Crystal	Symmetry	Theory	Result
trigonal MnAs₂O₆	P3̄1m, #162	r2SCAN+U	hole mass (in the ab plane) 10 m_e; hole mass (along c) 14 m_e
triclinic BiNpO₄(OH)₂	P1̄, #2	r²SCAN	hole mass (at 17° from [01−1]) 1.0 m_e; hole mass (at 16° from [1−1−1]) 1.7 m_e; hole mass (at 17° from a) 6.4 m_e